Computed values

According to GGA-PBEsol, MnAg (space group R-3m) (remark: not the ground state) has a density of 8.748 g/cm^3, a mean NN distance of 2.783 Å, an a-axis length of 2.808 Å, a lattice constant c of 13.57 Å and an Ag-site bond length averaged over the 12 nearest neighbours of 2.796 Å. According to GGA-PBE, HfTi2Cr2N5 (space group R3m) has a density of 7.669 g/cm^3, a mean NN distance of 2.115 Å, an a-axis length of 3.061 Å, a lattice constant c of 35.89 Å and a Hf-site bond length averaged over the 6 nearest neighbours of 2.204 Å.